- Ru(EtCp)2 on bare Ru(0001), coverage 0.99 per nm², reacted: its Ru on 3 Ru, 4 of its C on 1 Ru, 1 of its H on 1 Ru, rearranged, and in the adsorbate 4 Ru-C and 1 C-H bonds opened and 1 Ru-H bond formed: vdW-DF2 (remark: the same calculation in r2SCAN+rVV10 missed its lab check; other products may be lower) reactive adsorption energy from the gas (negative if exothermic) -1.98 eV
- the gas-phase oxidative addition IrCl3 + SiH2Cl2 → IrH(SiHCl2)Cl3: transition-state theory with Eckart tunneling on CCSD(T)//ωB97X-D3(BJ) (remark: the same calculation in ωB97M-V missed its lab check on rates; overstated, as the saddle lies below the reactants; may be far slower at low pressure; another path may be far faster; strong spin-orbit coupling is left out; its basis overbinds saddles with such heavy atoms, so the barrier is probably too low) common logarithm of the high-pressure limiting rate coefficient in cm³ molecule⁻¹ s⁻¹ at 100 °C -12.3, common logarithm of the high-pressure limiting rate coefficient in cm³ molecule⁻¹ s⁻¹ at 200 °C -12.9, common logarithm of the high-pressure limiting rate coefficient in cm³ molecule⁻¹ s⁻¹ at 300 °C -13.2, common logarithm of the high-pressure limiting rate coefficient in cm³ molecule⁻¹ s⁻¹ at 400 °C -13.5
- the reaction H2* → 2 H* on Si-terminated CoSi2(111) precovered with 10.8 H per nm², 1.12 nm² cell: rev-vdW-DF2 H–H separation in the transition state of the bond undergoing scission 0.99 Å, transition-state imaginary-mode wavenumber with immobile slab atoms, sign dropped 1004 cm^-1, Q_ads^TS (Bader, net) -0.33 e, zero-point energy correction to the forward activation energy 0.01 eV
- the reaction CH3CH2OH* → CH3CH2O* + H* on Rh(111) precovered with 1.9 acac per nm², 1.57 nm² cell, acac: acetylacetonate: harmonic transition-state theory on optB88-vdW//rev-vdW-DF2 (remark: the same calculation in rev-vdW-DF2 missed its lab check on clean surfaces' barriers; the barrier may be too high, as the path starts above the reactants' lowest state) lg(k_fwd/s⁻¹) at 200 °C 4.3, lg(k_fwd/s⁻¹) at 300 °C 5.8, lg(k_fwd/s⁻¹) at 400 °C 6.9, 300 °C reverse rate constant per site at unit coverages, log10(k/s⁻¹) 6.3
- amorphous GaZnO_x (Ga/Zn = 1/2), hydroxyl's O at interstitial H (charge +1): r2SCAN with half a core hole (remark: such values missed their lab check; a learned potential made the glass; most sites include a lasting rearrangement of the glass) O K-edge onset for O bonded to 2 Zn (σ = 0.25 Mb, 1 eV broadening, calibrated to expt. ZnO peak, avg. of 3 sites) 533.69 eV, O K-edge onset for O bonded to 3 Zn (σ = 0.25 Mb, 1 eV broadening, calibrated to expt. ZnO peak, avg. of 9 sites) 533.91 eV, site-averaged O K-edge XANES centroid (27 sites, range 528–548 eV, broadening 1 eV, aligned to the experimental ZnO peak) 540.24 eV, O K-edge absorption centroid (528–548 eV, 1 eV broadening, calibrated to the measured ZnO peak, minimum over 27 sites) 539.31 eV, O K-edge XANES centroid energy (max. of 27 sites, range 528–548 eV, broadening 1 eV, calibrated to the expt. ZnO peak) 540.72 eV, site-to-site variation (1σ) in the O K-edge XAS centroid energy across 27 sites 0.30 eV
- Si(100)-(2×1), with one OH and one H on each dimer, and every OH on the same side of the row, surface Si atom (bonded to O and 2 Si, and to O of the adsorbate; 1.4 Å below the adsorbate-free surface's top heavy atom) beside reacted Co(CO)3(NO) (turned into C3HCoNO4 (with H from the slab, on Si)), coverage 0.85 per nm²: HSE06 ΔSCF on r2SCAN+rVV10 geometries (remark: its lab check passed, but had no case like this; the surface is metastable, as it has a lower form; other products may be lower) Si 2p3/2 core-level binding energy (CLBE, from the surface's pre-adsorption vacuum level, aligned to one measured peak) 105.30 eV, Si 2p3/2 relative binding energy (substrate line set to zero) 1.61 eV
- hydroxylated α-Al2O3(0001), with 5.1 terminal OH and 5.1 bridging OH per nm², Si atom (in ClH2Si; bonded to 2 H and Cl, and to O of the surface) of reacted SiH2Cl2 (split into ClH3OSi (with OH from the slab, with no bond to the surface) and Cl (on Al)), coverage 0.73 per nm²: PBEsol ΔSCF on r2SCAN+rVV10 geometries (remark: its lab check passed, but had no case like this; other products may be lower) Si 2p3/2 core-level binding energy (CLBE, from the surface's pre-adsorption vacuum level, aligned to one measured peak) 107.26 eV
- MoSi2 (I4/mmm), bound P–vacancy pair, with the vacancy on the Mo site,, P with 7 Si and 1 Mo neighbors, incl. vacancy formation, μ_P from PH3 with H2 released, μ_Mo from pure Mo: RPBE on rescaled r2SCAN geometries (remark: not checked against measurements; vacancy energies converge slowly with the cell's size in this crystal) E_sol (no ZPE) 5.38 eV, E_sol incl. r2SCAN ZPE 5.21 eV